DFT results

B2Rh5Ti2Zn (P4/mbm, no. 127) by r²SCAN => Ti 3d orbital occupancy per atom 2.7, occupied Ti 3d band center relative to the Fermi level -2.54 eV, Rh 4d orbital occupancy per atom 8.3, occupied Rh 4d band center relative to the Fermi level -3.52 eV, Zn 3d orbital occupancy per atom 10, occupied Zn 3d band center relative to the Fermi level -7.35 eV
C3H5N9O4 (P21/m) by r2SCAN+rVV10 => N 2p orbital occupancy per atom 3.0, DOS-weighted average of E − E_VBM over occupied N 2p states -5.60 eV
AgMnRbSe2 (Cmme, no. 67) by r2SCAN+rVV10 => Se 4p orbital occupancy per atom 5.0, DOS-weighted average of E − E_VBM over occupied Se 4p states -2.33 eV
In2La12Ru3 (I4/mmm, no. 139) by r²SCAN => In 5s orbital occupancy per atom 1.2, occupied In 5s band center relative to the Fermi level -5.42 eV, In 5p orbital occupancy per atom 2.2, occupied In 5p band center relative to the Fermi level -1.32 eV
NiP3O9 (P-1) by r2SCAN+U => Ni 3d orbital occupancy per atom 8.1, DOS-weighted average of E − E_VBM over occupied Ni 3d states -2.06 eV, P 3p orbital occupancy per atom 1.1, DOS-weighted average of E − E_VBM over occupied P 3p states -5.94 eV, O 2p orbital occupancy per atom 5.0, DOS-weighted average of E − E_VBM over occupied O 2p states -3.22 eV
AcNiO6Ru (P312, no. 149) by r2SCAN+U => Ru 4d orbital occupancy per atom 5.5, DOS-weighted average of E − E_VBM over occupied Ru 4d states -4.11 eV, O 2p orbital occupancy per atom 4.7, DOS-weighted average of E − E_VBM over occupied O 2p states -3.11 eV
La6P2S3Te (C2/m, no. 12) by r2SCAN+rVV10 => La 5d orbital occupancy per atom 2.0, La 4f orbital occupancy per atom 0.2, occupied La 4f band center relative to the Fermi level -2.45 eV, P 3p orbital occupancy per atom 3.8, occupied P 3p band center relative to the Fermi level -2.67 eV, Te 5s orbital occupancy per atom 1.5
C9H8N4O2S (P-1, no. 2) by r2SCAN+rVV10 => N 2p orbital occupancy per atom 3.2, DOS-weighted average of E − E_VBM over occupied N 2p states -5.26 eV, S 3p orbital occupancy per atom 3.9, DOS-weighted average of E − E_VBM over occupied S 3p states -3.59 eV
C13H10ClNO2 (P1, no. 1) by r2SCAN+rVV10 => N 2p orbital occupancy per atom 3.3, DOS-weighted average of E − E_VBM over occupied N 2p states -5.64 eV, Cl 3p orbital occupancy per atom 5.1, DOS-weighted average of E − E_VBM over occupied Cl 3p states -3.45 eV
GaIrLa (Pnma, no. 62) by r²SCAN => Ga 4s orbital occupancy per atom 1.2, occupied Ga 4s band center relative to the Fermi level -6.55 eV, Ga 4p orbital occupancy per atom 2.0, occupied Ga 4p band center relative to the Fermi level -2.91 eV
Sr2SnBiP (P21/m) by r2SCAN+rVV10 => Sn 5s orbital occupancy per atom 1.6, DOS-weighted average of E − E_VBM over occupied Sn 5s states -7.10 eV, Sn 5p orbital occupancy per atom 2.8, Bi 6s orbital occupancy per atom 1.8, DOS-weighted average of E − E_VBM over occupied Bi 6s states -10.62 eV, Bi 6p orbital occupancy per atom 3.9
C8H16N2O8S2 (P21/c, no. 14) by r2SCAN+rVV10 => N 2p orbital occupancy per atom 3.2, DOS-weighted average of E − E_VBM over occupied N 2p states -6.27 eV, S 3p orbital occupancy per atom 1.3, DOS-weighted average of E − E_VBM over occupied S 3p states -6.14 eV
La3PtN (Pnma) by r²SCAN => La 5d orbital occupancy per atom 1.9, occupied La 5d band center relative to the Fermi level -2.10 eV, La 4f orbital occupancy per atom 0.2, occupied La 4f band center relative to the Fermi level -2.26 eV, Pt 5d orbital occupancy per atom 8.8, occupied Pt 5d band center relative to the Fermi level -3.44 eV
V2RuRh (Amm2) by r²SCAN => V 3d orbital occupancy per atom 3.8, occupied V 3d band center relative to the Fermi level -2.15 eV, Ru 4d orbital occupancy per atom 7.3, occupied Ru 4d band center relative to the Fermi level -2.88 eV, Rh 4d orbital occupancy per atom 8.2, occupied Rh 4d band center relative to the Fermi level -3.43 eV
K4UO2(PO4)2 (P42/nmc) by r²SCAN => P 3p orbital occupancy per atom 1.1, DOS-weighted average of E − E_VBM over occupied P 3p states -4.41 eV, O 2p orbital occupancy per atom 4.9, DOS-weighted average of E − E_VBM over occupied O 2p states -2.25 eV
Cu2MgSr2 (P4/mbm, no. 127) by r²SCAN => Cu 3d orbital occupancy per atom 9.9, occupied Cu 3d band center relative to the Fermi level -2.92 eV
La3YIr8 (R3m) by r²SCAN => La 5d orbital occupancy per atom 2.3, occupied La 5d band center relative to the Fermi level -3.09 eV, La 4f orbital occupancy per atom 0.3, occupied La 4f band center relative to the Fermi level -2.04 eV, Y 4d orbital occupancy per atom 2.0, occupied Y 4d band center relative to the Fermi level -3.01 eV
Br8MnRbSn2 (P-1, no. 2) by r2SCAN+U+rVV10 => Rb 4p orbital occupancy per atom 6.0, occupied Rb 4p band center relative to the Fermi level -10.23 eV, Mn 3d orbital occupancy per atom 5.2, occupied Mn 3d band center relative to the Fermi level -3.88 eV, Sn 5s orbital occupancy per atom 1.8, occupied Sn 5s band center relative to the Fermi level -5.38 eV
Mg3Rh5 (Cmmm, no. 65) by r²SCAN => Rh 4d orbital occupancy per atom 8.5, occupied Rh 4d band center relative to the Fermi level -2.35 eV
BiCaPd3 (Imma, no. 74) by r²SCAN => Pd 4d orbital occupancy per atom 9.5, occupied Pd 4d band center relative to the Fermi level -2.70 eV, Bi 6s orbital occupancy per atom 1.7, occupied Bi 6s band center relative to the Fermi level -11.58 eV, Bi 6p orbital occupancy per atom 3.6, occupied Bi 6p band center relative to the Fermi level -3.44 eV
GeK2MnTe4 (I-42m, no. 121) by r2SCAN+rVV10 => Ge 4p orbital occupancy per atom 2.5, Te 5s orbital occupancy per atom 1.8, DOS-weighted average of E − E_VBM over occupied Te 5s states -10.35 eV, Te 5p orbital occupancy per atom 4.7, DOS-weighted average of E − E_VBM over occupied Te 5p states -1.78 eV
InNiPt2 (P4/mmm, no. 123) by r²SCAN => Pt 5d orbital occupancy per atom 9.0, occupied Pt 5d band center relative to the Fermi level -3.36 eV, Ni 3d orbital occupancy per atom 8.8, occupied Ni 3d band center relative to the Fermi level -1.59 eV, In 5s orbital occupancy per atom 1.2, occupied In 5s band center relative to the Fermi level -6.59 eV
Ca2NpO6Rb (R3, no. 146) by r²SCAN => Rb 4p orbital occupancy per atom 5.9, DOS-weighted average of E − E_VBM over occupied Rb 4p states -8.75 eV, Np 6d orbital occupancy per atom 1.8, DOS-weighted average of E − E_VBM over occupied Np 6d states -2.90 eV, Np 5f orbital occupancy per atom 3.5, DOS-weighted average of E − E_VBM over occupied Np 5f states -1.67 eV
Au2NiSr8 (C2/m, no. 12) by r²SCAN => Ni 3d orbital occupancy per atom 9.2, occupied Ni 3d band center relative to the Fermi level -1.47 eV, Au 5d orbital occupancy per atom 9.9, occupied Au 5d band center relative to the Fermi level -4.80 eV
K2Se2 (potassium diselenide) (P-62m, no. 189) by r2SCAN+rVV10 => K 3p orbital occupancy per atom 6.0, DOS-weighted average of E − E_VBM over occupied K 3p states -13.60 eV, Se 4p orbital occupancy per atom 4.8, DOS-weighted average of E − E_VBM over occupied Se 4p states -1.81 eV
NpPaS6Sr2 (P21/c, no. 14) by r2SCAN+rVV10 => S 3p orbital occupancy per atom 4.7, DOS-weighted average of E − E_VBM over occupied S 3p states -3.00 eV
BIr2NiY (P4/mmm, no. 123) by r²SCAN => B 2p orbital occupancy per atom 2.7, occupied B 2p band center relative to the Fermi level -5.19 eV
In2Ni9V (P4/mmm, no. 123) by r²SCAN => V 3d orbital occupancy per atom 3.9, occupied V 3d band center relative to the Fermi level -2.74 eV, Ni 3d orbital occupancy per atom 8.9, occupied Ni 3d band center relative to the Fermi level -1.85 eV, In 5s orbital occupancy per atom 1.3, occupied In 5s band center relative to the Fermi level -6.71 eV
YPdAl3 (P21/m) by r²SCAN => Y 4d orbital occupancy per atom 2.2, occupied Y 4d band center relative to the Fermi level -1.97 eV, Pd 4d orbital occupancy per atom 9.3, occupied Pd 4d band center relative to the Fermi level -4.34 eV, Al 3p orbital occupancy per atom 2.2, occupied Al 3p band center relative to the Fermi level -3.25 eV
AlSn2Y2 (Immm, no. 71) by r²SCAN => Sn 5p orbital occupancy per atom 2.9, occupied Sn 5p band center relative to the Fermi level -2.64 eV
Pb4Sn2Sb2O13 (Imm2) by r²SCAN => Sn 5p orbital occupancy per atom 0.9, DOS-weighted average of E − E_VBM over occupied Sn 5p states -4.06 eV, Sb 5s orbital occupancy per atom 0.7, DOS-weighted average of E − E_VBM over occupied Sb 5s states -8.35 eV, Sb 5p orbital occupancy per atom 1.1, DOS-weighted average of E − E_VBM over occupied Sb 5p states -4.87 eV
CePdGa6 (P4/mmm) by r²SCAN => Ce 5d orbital occupancy per atom 2.1, occupied Ce 5d band center relative to the Fermi level -2.75 eV, Ce 4f orbital occupancy per atom 1.2, occupied Ce 4f band center relative to the Fermi level -0.41 eV, Pd 4d orbital occupancy per atom 9.2, occupied Pd 4d band center relative to the Fermi level -4.02 eV